| Formula | System | Method | Remark | Result |
|---|---|---|---|---|
| Ir(110)/m-ZrO2(001) (P21/c)/Ir(110) capacitor under short-circuit boundary conditions | 8 cation planes thick, clamped to the polar phase's lattice, twofold axis a along the polar phase's long axis, fcc Ir strained to fit the film, abrupt single-domain model | r2SCAN+rVV10 | not checked against measurements | out-of-plane zero-field polarization of the structure in the film's middle (counted from cubic fluorite) 0.0 μC/cm²; electric displacement field in the film's middle 0.0 μC/cm²; out-of-plane strain in the film's middle (relative to the bulk at the same in-plane lattice) 0.9 % |
| gas-phase adduct of GaF3 with H2O2 preceding protonolysis to Ga(OOH)F2 and HF | singlet | ωB97X-D3(BJ) | - | entropy at 298 K and 1 bar relative to the separated reactants -146.9 J/(mol K); total Hirshfeld charge on the first reactant's atoms -0.21 e |